When the reaction [C4H7O2]* + Ru(tmm)(CO)3 → [C4H7O2]Ru(tmm)(CO)2* + CO (Ru(tmm)(CO)3 = tricarbonyl(trimethylenemethane)ruthenium) at a full inhibitor layer of butanoic acid (bound by nPrCOOH + OH* → C4H7O2* + H2O; 3.4 per nm²) on a-SiO2 with a surface OH coverage of 4.1 per nm² (at a gas pressure of 10 Pa, in a 1.45 nm² simulation cell) is calculated with transition-state theory on rev-vdW-DF2//r2SCAN+rVV10 (remark: not checked against measurements; an unconfirmed saddle; one patch of a glass that a learned potential made; the slab has a lower form; with estimated vibrations), the log10(net TOF / s⁻¹) at 150 °C, without competing reactions is -18.8, the log10(net TOF / s⁻¹) at 250 °C, without competing reactions is -15.6 and the log10(net TOF / s⁻¹) at 350 °C, without competing reactions is -13.3. We ran transition-state theory on HSE06-D3(BJ)//r2SCAN+rVV10 on the reaction Mo(C6H6)2 → Mo(C6H6)* + C6H6 on amorphous Si3N4 with 4.3×10¹⁴ cm⁻² NH2 and 4.3×10¹⁴ cm⁻² NH (at a gas pressure of 10 Pa, in a 1.16 nm² simulation cell) (remark: r2SCAN+rVV10 missed its lab check on sticking probabilities; a lower path may exist; a structure isn't fully relaxed; its edge-sharing tetrahedra may be unusually reactive; one patch of a glass that a learned potential made; the saddle may be that of another motion; the slab has a lower form) and found that its log10(net TOF / s⁻¹) at 150 °C, without competing reactions is -14.0, its log10(net TOF / s⁻¹) at 250 °C, without competing reactions is -11.4, its log10(net TOF / s⁻¹) at 350 °C, without competing reactions is -9.6 and its log10(net TOF / s⁻¹) at 450 °C, without competing reactions is -8.3. We ran transition-state theory on rev-vdW-DF2//r2SCAN+rVV10 on the reaction HfCl4 → HfCl3* + Cl* at a full inhibitor layer of C6H6 (bound by C6H6 → C6H5* + ½ H2; 2.7 per nm²), less one molecule per cell, on bare W(110) (1.48 nm² cell, gas at 10 Pa) (remark: not checked against measurements; from a constrained structure, not a true saddle; its electronic state is in doubt; the product can fall back, so it assumes a further step that takes 1 s; with estimated vibrations) and found that its log10(net TOF / s⁻¹) at 150 °C, without competing reactions is 0.9, its log10(net TOF / s⁻¹) at 250 °C, without competing reactions is 0.8 and its log10(net TOF / s⁻¹) at 350 °C, without competing reactions is 0.7. We ran transition-state theory on rev-vdW-DF2//r2SCAN+rVV10 on the reaction Ru(tmm)(CO)3 → Ru(tmm)(CO)2* + CO* (Ru(tmm)(CO)3 = tricarbonyl(trimethylenemethane)ruthenium) at a full inhibitor layer of pentanenitrile (bound by BuCN → C5H8N* + ½ H2; 2.5 per nm²) on bare Ru(0001) surface (at a gas pressure of 10 Pa, in a 1.57 nm² simulation cell) (remark: not checked against measurements; from a constrained structure, not a true saddle; the inhibitors move aside, over an unknown barrier; the product can fall back, so it assumes a further step that takes 1 s; the top may be a constrained point on the way into the layer; with estimated vibrations) and found that its log10(net TOF / s⁻¹) at 150 °C, without competing reactions is -8.3, its log10(net TOF / s⁻¹) at 250 °C, without competing reactions is -9.2 and its log10(net TOF / s⁻¹) at 350 °C, without competing reactions is -10.0. When the reaction O-H* + HfCp2Me2 → O-Hf(C5H5)Me2* + CpH (HfCp2Me2 = bis(cyclopentadienyl)dimethylhafnium) at a full inhibitor layer of trimethoxy(propyl)silane (bound by Si(nPr)(OMe)3 + H* → SiC5H13O2* + CH4O; 2.5 per nm²), less one molecule per cell, on amorphous HfO2 with 6.7 OH per nm² (1.19 nm² cell, gas at 10 Pa) is calculated with transition-state theory on rev-vdW-DF2//r2SCAN+rVV10 (remark: not checked against measurements; from a constrained structure, not a true saddle; one patch of a glass that a learned potential made; with estimated vibrations), the log10(net TOF / s⁻¹) at 150 °C, without competing reactions is -26.0, the log10(net TOF / s⁻¹) at 250 °C, without competing reactions is -21.6 and the log10(net TOF / s⁻¹) at 350 °C, without competing reactions is -18.5. When the reaction C2H3O2* + H* → AcOH at a full inhibitor layer of acetic acid (bound by AcOH + OH* → C2H3O2* + H2O; 5.4 per nm²) on a-Al2O3 with a surface OH coverage of 7.2 per nm² (1.11 nm² surface unit cell) is calculated with transition-state theory on r2SCAN+rVV10 (remark: this method missed its lab check on layers' densities and losses; an unconfirmed saddle; one patch of a glass that a learned potential made; other bonds change too; the loss may only thin the layer; the slab has a lower form; with estimated vibrations), the log10(net TOF / s⁻¹) at 150 °C, without competing reactions is -8.0, the log10(net TOF / s⁻¹) at 250 °C, without competing reactions is -3.9, the log10(net TOF / s⁻¹) at 350 °C, without competing reactions is -1.1 and the log10(net TOF / s⁻¹) at 450 °C, without competing reactions is 0.9.